Simulation summary

| Crystal | Symmetry | Functional | Remark | Hole effective mass mh* harmonically averaged over directions [mₑ] |
|---|---|---|---|---|
| Ca8SnPbO10 | P4 | DFT (r2SCAN) | doubtful | 0.838 |